{"formula": "SnB4O7", "sg": "Pmn21", "xc": "DFT-r2SCAN", "largest longitudinal e [C/m²]": 1.76, "largest longitudinal d [pC/N]": 7.4, "largest shear d [pC/N]": 15.9, "size of hydrostatic d [pC/N]": 4.4, "largest longitudinal g [mV m/N]": 33.5, "largest thickness coupling k2 [%]": 4.9}